Relaxed structures from a DFT study of an N vacancy near the interface of Al2O3 on Al0.25Ga0.75N(0001)

They can include metastable forms and reference structures, such as a clean host or a free molecule. Learned potentials proposed many of the starting structures, and made any amorphous part.

A periodic cell (Al142Ga112H8N149O158, charge -1), relaxed in HSE06:
569
Lattice="11.037 11.47 0 -11.92 11.47 0 -0.3357 -0.4538 23.5157" pbc="T T T"
N 3.04 12.351 0.024
N -6.355 14.623 0.02
N 5.131 14.643 0.047
N 2.54 3.989 0.132
N -0.518 4.787 0.131
N -3.631 5.484 0.073
N 0.797 10.085 0.072
N 2.079 15.461 0.125
N -0.982 16.253 0.13
N -4.095 16.943 0.09
N 0.344 21.545 0.054
N 0.352 1.674 0.205
N 4.705 6.267 0.231
N -4.556 8.574 0.178
N 6.911 8.586 0.196
N -7.538 9.312 0.24
N -0.101 13.151 0.22
N -3.216 13.865 0.168
N 8.282 13.861 0.161
N 4.266 17.75 0.206
N 1.734 7.07 0.297
N -1.437 7.835 0.332
N 3.941 9.32 0.264
N -2.367 10.913 0.328
N 9.107 10.914 0.332
N -5.37 11.598 0.265
N 6.086 11.629 0.329
N 1.283 18.538 0.283
N -1.894 19.302 0.332
Ga -8.923 10.606 0.741
Al -6.756 12.875 0.66
Al 4.723 12.924 0.736
Ga -9.735 13.637 0.722
Ga 1.726 13.643 0.735
Ga -4.61 15.167 0.731
Ga 6.906 15.18 0.694
Ga -1 2.998 0.763
Ga 1.236 5.238 0.831
Ga -1.902 5.991 0.818
Ga -4.94 6.751 0.781
Al -5.818 9.816 0.844
Ga 2.56 10.617 0.77
Ga -0.531 11.333 0.818
Ga -1.47 14.469 0.78
Ga -7.584 15.898 0.81
Ga 3.871 15.926 0.772
Ga 0.768 16.714 0.815
Ga -2.367 17.457 0.822
Ga -5.389 18.224 0.8
Al 3.037 19.031 0.845
Ga -0.968 22.801 0.81
Al 3.486 7.56 0.866
Ga 0.356 8.344 0.863
Ga -2.816 9.085 0.901
Ga 8.657 9.086 0.907
Al 5.657 9.829 0.874
Al -3.647 12.179 0.881
Al 7.837 12.182 0.889
Ga -0.099 19.81 0.855
N -6.792 12.716 2.537
N -0.962 2.967 2.713
N -4.957 6.778 2.735
N 6.516 6.801 2.746
N 3.4 7.551 2.747
N -5.823 9.842 2.725
N -8.958 10.625 2.695
N 2.542 10.666 2.729
N 4.716 12.863 2.68
N -9.766 13.633 2.693
N 1.689 13.635 2.71
N -1.448 14.434 2.732
N -4.604 15.167 2.741
N 6.952 15.188 2.693
N 3.862 15.95 2.73
N 2.945 19.009 2.73
N 1.264 5.285 2.784
N -1.858 6.004 2.773
N 0.394 8.301 2.803
N -2.758 9.082 2.817
N 8.716 9.09 2.822
N 5.652 9.893 2.758
N -0.543 11.367 2.759
N 10.942 11.367 2.752
N -3.693 12.146 2.755
N 7.793 12.152 2.767
N -7.561 15.909 2.775
N 0.779 16.76 2.766
N -2.333 17.47 2.77
N -0.067 19.759 2.793
Ga -7.621 9.349 3.331
Al -5.433 11.608 3.298
Al 6.053 11.655 3.345
Al -8.497 12.356 3.294
Al 2.985 12.401 3.343
Ga 5.191 14.661 3.324
Ga 0.374 1.695 3.357
Ga 2.597 3.958 3.39
Ga -0.51 4.741 3.392
Ga -3.642 5.493 3.361
Ga 4.758 6.261 3.377
Al 1.689 7.038 3.389
Ga -1.411 7.803 3.388
Ga -4.529 8.559 3.404
Ga 6.945 8.577 3.418
Ga 3.862 9.362 3.359
Ga 0.799 10.115 3.406
Ga -2.334 10.89 3.396
Ga 9.159 10.889 3.397
Ga -0.108 13.169 3.365
Ga 8.296 13.943 3.358
Ga -3.25 13.951 3.398
Ga -6.348 14.452 3.447
Ga 2.093 15.441 3.35
Ga -0.996 16.211 3.393
Ga -4.12 16.953 3.38
Ga 4.306 17.744 3.351
Al 1.227 18.503 3.376
Ga -1.87 19.264 3.39
Ga 0.351 21.568 3.396
N -5.391 11.589 5.199
N 6.076 11.67 5.246
N -8.56 12.322 5.208
N 0.334 1.74 5.313
N -2.684 2.486 5.318
N 2.69 3.986 5.34
N -3.652 5.54 5.315
N -6.682 6.307 5.309
N 4.803 6.411 5.316
N 1.671 7.045 5.286
N -1.443 7.845 5.338
N -7.646 9.368 5.283
N 3.831 9.422 5.308
N -10.659 10.12 5.341
N -2.324 10.856 5.348
N 9.181 10.86 5.35
N 2.944 12.385 5.261
N -0.177 13.211 5.323
N 5.203 14.69 5.283
N 2.093 15.449 5.302
N -4.076 17.106 5.315
N 1.218 18.5 5.276
N -1.877 19.331 5.34
N -0.507 4.711 5.351
N -4.488 8.544 5.353
N 6.996 8.609 5.368
N 0.813 10.138 5.352
N -3.264 14.019 5.356
N -1.005 16.185 5.352
Ga -6.732 12.984 5.622
Ga 2.145 2.205 5.928
Al -0.955 2.966 5.947
Ga -4.059 3.735 5.918
Ga -1.851 6.026 5.92
Al -4.942 6.798 5.907
Al 6.539 6.855 5.92
Ga -8.052 7.574 5.907
Ga 3.428 7.612 5.925
Ga 0.348 8.33 5.941
Al -2.752 9.095 5.926
Al 8.744 9.108 5.936
Ga -5.854 9.856 5.897
Ga 5.627 9.891 5.919
Al -8.927 10.622 5.908
Al 2.538 10.65 5.929
Ga -3.675 12.182 5.911
Ga 7.847 12.162 5.926
Ga 4.723 12.91 5.902
Ga 1.622 13.673 5.947
Ga 3.872 15.975 5.891
Ga -2.309 17.521 5.931
Ga -0.092 19.803 5.938
Ga -0.073 -0.065 5.956
Ga 1.3 5.242 5.955
Ga -0.553 11.399 5.964
Al -1.492 14.451 5.953
Ga -4.725 15.374 5.998
Ga -7.328 16.018 5.97
Ga 0.769 16.722 5.953
N -6.746 12.981 7.704
N -4.945 6.812 7.797
N 6.54 6.839 7.815
N -2.727 9.108 7.824
N 8.761 9.119 7.835
N -5.897 9.886 7.846
N -8.902 10.619 7.811
N 2.561 10.625 7.832
N 3.826 15.972 7.833
N -0.049 -0.037 7.917
N 2.066 2.245 7.913
N -0.974 2.915 7.86
N -4.04 3.708 7.872
N 4.261 4.544 7.908
N 1.255 5.24 7.934
N -1.857 6.02 7.863
N -8.045 7.627 7.863
N 3.431 7.65 7.882
N 0.348 8.326 7.891
N 5.584 9.897 7.87
N -0.506 11.43 7.923
N -3.638 12.192 7.875
N 7.846 12.189 7.887
N 4.715 12.928 7.856
N 1.609 13.709 7.926
N -1.426 14.388 7.866
N 0.808 16.705 7.931
N -2.292 17.508 7.877
N -0.084 19.8 7.889
N -4.454 15.209 7.954
Ga -6.72 6.305 8.409
Ga 4.763 6.334 8.438
Ga -4.521 8.633 8.426
Ga 6.967 8.644 8.446
Ga -5.444 11.704 8.428
Ga -8.487 12.423 8.441
Ga -6.288 14.734 8.426
Ga 5.186 14.716 8.439
Al 0.346 1.702 8.532
Al -2.723 2.462 8.457
Al 2.577 3.987 8.481
Ga -0.562 4.73 8.498
Ga -3.634 5.532 8.462
Ga 1.684 7.065 8.51
Ga -1.422 7.804 8.5
Al -7.62 9.388 8.452
Al 3.855 9.4 8.474
Ga -10.656 10.113 8.527
Ga 0.803 10.107 8.535
Ga -2.297 10.901 8.491
Ga 9.205 10.904 8.498
Ga 6.061 11.679 8.503
Ga 2.949 12.407 8.51
Al -0.12 13.172 8.54
Al -3.173 13.934 8.465
Al 2.127 15.449 8.479
Ga -1.018 16.2 8.508
Ga -4.068 17.028 8.493
Ga 1.24 18.532 8.504
Ga -1.853 19.284 8.51
N -2.698 2.485 10.342
N -6.707 6.286 10.331
N 2.649 3.99 10.399
N -3.666 5.547 10.413
N 4.776 6.305 10.358
N -4.54 8.709 10.363
N 6.944 8.721 10.384
N -7.625 9.42 10.351
N 3.856 9.433 10.374
N -2.267 10.893 10.443
N 9.222 10.899 10.448
N -5.474 11.691 10.409
N -8.539 12.375 10.437
N -3.139 13.939 10.357
N -6.316 14.748 10.377
N 5.164 14.751 10.377
N 2.211 15.46 10.392
N -4.104 17.031 10.44
N 0.31 1.693 10.489
N -0.601 4.71 10.474
N 1.696 7.039 10.489
N -1.417 7.769 10.45
N -10.621 10.058 10.496
N 0.849 10.055 10.503
N 6.024 11.692 10.467
N 2.927 12.375 10.482
N -0.137 13.161 10.497
N -1.045 16.178 10.483
N 1.255 18.507 10.482
N -1.851 19.247 10.46
Ga -4.072 3.727 10.915
Ga 1.236 5.208 10.892
Ga -4.972 6.879 10.948
Ga -4.513 15.197 10.902
Ga 0.791 16.679 10.889
Ga 2.097 2.235 11.045
Al -1.014 2.943 11.034
Al 4.386 4.574 10.976
Ga 6.509 6.887 10.972
Ga -7.98 7.609 10.961
Ga 3.496 7.616 10.98
Ga -2.732 9.118 10.992
Ga 8.754 9.124 11.004
Al -5.886 9.926 10.958
Al 5.596 9.925 10.993
Ga -3.658 12.161 11.038
Ga -6.794 12.995 11.007
Ga 4.683 12.995 11.026
Al -1.463 14.409 11.045
Al 3.943 16.041 10.984
Ga 0.339 8.264 11.142
Al -8.915 10.621 11.084
Al 2.551 10.614 11.11
Ga 7.847 12.173 11.053
Ga 1.642 13.71 11.064
Ga -0.093 19.74 11.142
Ga -1.938 6.019 11.165
Ga -11.969 11.3 11.175
Ga -0.505 11.295 11.178
Ga -2.377 17.496 11.179
H -3.679 12.148 12.581
H 7.887 12.207 12.593
O 1.149 4.989 12.724
O -4.87 7.357 12.715
O 6.608 7.367 12.736
O -6.141 9.918 12.706
O 5.333 9.922 12.735
O -4.581 14.849 12.744
O 0.712 16.464 12.721
O -7.594 7.489 12.765
O 3.88 7.498 12.784
O -2.402 8.965 12.817
O -7.174 13.488 12.838
O 4.302 13.494 12.849
O 6.895 14.844 12.75
O -7.187 16.236 12.754
O 4.293 16.235 12.753
O -2.841 20.441 12.828
O -1.068 2.978 12.864
O -8.879 10.807 12.887
O 2.59 10.795 12.908
O -1.512 14.451 12.873
O 1.885 2.421 12.982
O -2.472 6.118 13.003
O 0.237 7.878 13.048
O -0.24 10.733 12.989
O 1.441 13.904 12.991
O -2.911 17.595 13.016
O -0.2 19.351 13.05
O -0.674 22.204 12.984
Al -3.313 7.654 13.549
Al -6.225 14.854 13.616
Al 5.252 14.856 13.628
Al -3.752 19.13 13.564
Al -2.717 2.852 13.743
Al 0.523 3.548 13.656
Al -6.146 8.304 13.677
Al 5.328 8.307 13.699
Al -3.167 14.329 13.747
Al 0.073 15.033 13.665
Al 4 6.051 13.795
Al 0.835 6.372 13.785
Al -7.306 10.743 13.815
Al 4.163 10.746 13.839
Al 3.557 17.521 13.789
Al 0.395 17.845 13.784
Al -0.898 9.198 13.938
Al -1.332 20.676 13.941
Al -8.584 13.624 13.973
Al 2.889 13.631 13.984
Al -10.332 11.162 14.182
Al 1.143 11.153 14.187
O -0.368 5.374 14.607
O 2.413 6.171 14.646
O -3.22 12.751 14.608
O 8.255 12.753 14.623
O -0.806 16.834 14.602
O 1.974 17.642 14.642
O -4.504 8.567 14.746
Al -2.147 5.71 14.791
O 6.974 8.571 14.763
O -6.369 11.871 14.81
O 5.112 11.874 14.822
O -7.759 14.982 14.846
O 3.716 14.992 14.85
Al -2.587 17.18 14.797
O -6.367 6.788 14.903
O 5.109 6.788 14.917
O -7.225 9.314 14.85
O 4.249 9.316 14.872
O -2.453 3.959 15.045
O -1.891 7.607 14.988
O -8.813 12.153 14.987
O 2.672 12.153 14.992
O -2.329 19.075 14.996
O 0.445 0.805 15.06
O 0.753 9.65 15.125
O -1.989 10.199 15.11
O 9.489 10.199 15.117
O 0.01 12.272 15.065
O -5.215 14.379 15.075
O 6.256 14.382 15.086
O -2.892 15.43 15.052
O 0.311 21.126 15.12
Al -1.744 11.922 15.249
Al 9.732 11.921 15.257
O 0.838 3.355 15.394
Al -4.866 12.554 15.425
Al 6.613 12.557 15.439
O 0.401 14.824 15.4
O -3.957 5.852 15.535
O -4.396 17.323 15.544
Al -3.457 9.541 15.83
Al 8.021 9.544 15.845
Al -4.964 7.244 15.998
Al 6.515 7.244 16.009
Al -3.971 4.139 16.182
Al -4.416 15.607 16.183
Al -0.119 4.743 16.326
Al -7.399 12.219 16.349
Al -0.559 16.211 16.33
Al 2.36 6.342 16.418
O -4.196 11.009 16.395
O 7.283 11.012 16.409
Al 4.083 12.22 16.359
Al 1.921 17.813 16.414
Al -7.446 9.025 16.538
Al 0.552 1.932 16.554
Al 4.031 9.027 16.559
Al 0.113 13.4 16.557
Al -7.564 15.318 16.588
Al 3.917 15.323 16.591
O -8.961 8.097 16.713
O 2.517 8.096 16.729
O -1.165 1.286 16.777
O -1.732 5.692 16.82
Al 0.99 9.104 16.773
O -1.606 12.758 16.771
O -2.169 17.16 16.825
Al 0.547 20.573 16.766
O 0.748 6.134 16.878
Al -1.837 7.471 16.91
O 0.308 17.606 16.869
Al -2.277 18.938 16.911
O -3.492 8.178 16.976
O -5.759 12.797 17.027
O 5.719 12.8 17.041
O -3.93 19.647 16.987
O -8.098 13.724 17.141
O 3.381 13.729 17.141
O -6.169 7.942 17.213
O 5.313 7.948 17.227
O -5.986 15.872 17.233
O 5.494 15.877 17.237
O 3.274 5.106 17.282
O -0.672 8.773 17.302
O -7.523 10.653 17.288
O 3.955 10.658 17.303
O 2.831 16.578 17.285
O -1.112 20.238 17.3
O -0.203 3.41 17.551
O -0.642 14.879 17.554
O -2.981 3.7 17.665
O -3.425 15.169 17.666
Al -4.75 11.746 17.92
Al 6.729 11.749 17.933
Al -1.861 2.382 17.954
O -10.416 12.789 17.991
O 1.069 12.791 17.999
Al -2.306 13.85 17.951
O -9.916 9.794 18.354
O 1.562 9.799 18.364
Al -2.396 5.241 18.56
O -3.427 12.564 18.641
Al -2.844 16.709 18.562
O 8.05 12.572 18.65
Al -8.648 13.703 18.823
Al 2.824 13.7 18.819
O -1.755 7.111 18.863
Al -6.417 7.576 18.936
Al 5.06 7.578 18.947
O -2.2 18.585 18.867
Al -1.198 9.207 18.978
Al -1.651 20.669 18.975
O -5.575 10.694 19.076
O 5.9 10.703 19.093
Al -10.408 11.375 19.087
Al 1.079 11.38 19.104
Al -6.033 16.01 19.055
Al 5.447 16.008 19.059
O 2.104 3.589 19.207
Al 2.927 5.214 19.248
O -2.795 10.012 19.218
O 8.673 10.011 19.223
Al -7.398 10.558 19.205
Al 4.08 10.564 19.219
O -0.636 10.922 19.188
O 1.661 15.057 19.217
Al 2.481 16.686 19.245
O -1.086 22.385 19.166
Al 0.278 3.363 19.337
O 4.646 5.914 19.293
O -7.744 8.719 19.252
O 3.736 8.727 19.266
Al -0.17 14.835 19.339
O 4.204 17.382 19.298
O 1.685 6.558 19.363
O 1.236 18.026 19.359
O -0.92 2.058 19.483
O -0.834 4.84 19.492
Al 1.939 8.361 19.532
O -8.528 11.985 19.461
O 2.952 11.989 19.474
O -1.367 13.53 19.481
O -7.136 14.661 19.533
O 4.343 14.656 19.538
O -1.281 16.311 19.492
Al 1.495 19.83 19.522
O -3.948 5.106 19.579
Al -2.079 11.86 19.571
Al 9.402 11.857 19.568
O -4.395 16.58 19.58
Al -0.186 6.567 19.694
Al -4.371 9.593 19.719
Al 7.099 9.598 19.737
Al -0.634 18.038 19.698
O -4.991 8.004 19.801
O 6.477 8.01 19.821
O 0.115 8.421 19.956
O -0.33 19.892 19.955
O -10.352 11.105 20.996
O 1.137 11.116 21.023
O 0.548 3.527 21.221
O 3.042 5.03 21.179
O -7.507 10.514 21.17
O 3.973 10.52 21.197
O -5.211 13.472 21.212
O 6.272 13.474 21.231
O 0.097 15 21.221
O 2.6 16.5 21.175
O -9.439 8.576 21.339
O -2.642 11.992 21.296
O 8.841 11.987 21.293
O 2.039 8.582 21.351
O -8.53 13.662 21.409
O 2.956 13.665 21.432
Al -6.703 14.317 21.431
Al 4.779 14.319 21.428
O -6.14 16.145 21.428
O 5.348 16.144 21.424
O -2.54 3.758 21.485
Al -3.889 5.032 21.52
O -0.669 6.277 21.459
O -4.245 9.659 21.489
O 7.221 9.665 21.506
Al -8.758 11.83 21.524
O -2.995 15.229 21.486
Al -4.346 16.499 21.531
O -1.122 17.746 21.461
O -3.463 6.83 21.603
O -6.661 7.546 21.591
O 4.806 7.541 21.613
O -1.46 9.187 21.627
Al 0.468 9.512 21.638
Al 2.732 11.837 21.559
O -3.923 18.297 21.618
O -1.916 20.65 21.619
Al 0.021 20.973 21.623
Al -0.883 4.457 21.732
Al -1.34 15.925 21.733
Al 2.24 3.548 21.765
Al -4.858 7.977 21.752
Al 6.607 7.98 21.769
Al -3.606 13.505 21.79
Al 7.888 13.501 21.783
Al 1.791 15.019 21.757
Al 4.456 5.795 21.882
Al -7.817 8.91 21.893
Al 3.659 8.911 21.915
Al 4.021 17.273 21.856
Al -1.855 7.449 22.021
Al -2.739 10.385 22.026
Al 8.736 10.383 22.029
Al -2.311 18.916 22.023
H 0.008 1.199 22.701
H -0.452 12.682 22.716
H 1.367 6.633 22.794
H -5.635 11.1 22.761
H 5.78 11.153 22.821
H 0.914 18.106 22.781
N -8.793 11.877 23.485
